DFT results

## Mn4NBr5 (P-3m1)
r2SCAN+U+rVV10 results
magnetic moment per atom: 0.00 μB/atom

## SrCrSb (P4/nmm), spins: c
r2SCAN with spin-orbit coupling results
electronic band gap (r2SCAN meta-GGA, SOC included): 0.22 eV

## GdFeTiO5 (Pbam)
r2SCAN+U results
largest site-resolved magnetic moment: 6.89 μB
magnetisation μ0M: 0.00 T
energy of the lowest non-ferromagnetic order relative to the ferromagnetic state: -5 meV per magnetic atom

## Li3CaF5 (Immm)
r2SCAN results
bulk modulus B: 73 GPa

## orthorhombic dicalcium germanide
r2SCAN results
computed VBM–CBM gap: 0.60 eV

## BaAlGeH (Cc)
HSE06 results
magnetic moment per atom: 0.00 μB/atom

## YCrF6 (Fm-3m)
r2SCAN+U results
mean atomic volume: 16.9 A^3/atom

## GdPdTl (P-62m)
r2SCAN results
largest site-resolved magnetic moment: 7.14 μB
magnetisation μ0M: 1.28 T
unsigned degree of spin polarisation at EF: 13 %
energy of the lowest non-ferromagnetic order relative to the ferromagnetic state: 3 meV per magnetic atom

## RaTi2As2O (P4/mmm)
r2SCAN results
enthalpy of formation: -1.77 eV atom⁻¹

## TlTaO3 (Fd-3m)
HSE06 results
computed VBM–CBM gap: 1.03 eV

## LiLaH3 (Pm-3m)
PBE results
enthalpy of formation: -0.44 eV atom⁻¹

## NiAs-type MnO (P63/mmc)
a study of an altermagnet's splitting in HSE06 (with r2SCAN+U's k-mesh correction) results
remark: from a coarse k-mesh
average altermagnetic spin splitting (HSE06): 0.103 eV

## Ra3Sm4O9 (R32)
r2SCAN results
mean atomic volume: 18.8 A^3/atom

## NbMo4SiB2 (I4/mcm)
r2SCAN results
ρ_calc: 8.50 g/cc
cohesive energy: 6.23 eV atom⁻¹
electronic DOS g(EF): 0.54 per eV per atom

## caesium tin bromide (P21/c)
HSE06 results
computed lowest direct bandgap: 2.84 eV

## Na2ThF6 (P321)
the RPA on the volume (on PBEsol's orbitals) results
equilibrium volume V0 within the random phase approximation (RPA): 13.16 A^3/atom